Calculated properties

Y₃CBi [Cmmm]
functional: r²SCAN
states at the Fermi level per eV per atom of its element (Y 4d): 0.70
states at the Fermi level per eV per atom of its element (C 2p): 0.073
states at the Fermi level per eV per atom of its element (Bi 6s): 0.023
states at the Fermi level per eV per atom of its element (Bi 6p): 0.082